Task: estimate the r2SCAN+rVV10 result for the (10$\bar{1}$0) face of GaN, capped with one F per top-layer Ga and one H per top-layer N, after adsorbing 8.1 HF per nm² (0.99 nm² cell) (remark: a rebuilt layer, which a real surface needn't reach; from a provisional projection).
Answer: mean ICOHP of the intact back bonds to Ga before the modification (surface N bonded to 1 H of the added atoms) -5.73 eV and mean ICOHP of the intact back bonds to Ga after the modification (surface N bonded to 1 H of the added atoms) -5.55 eV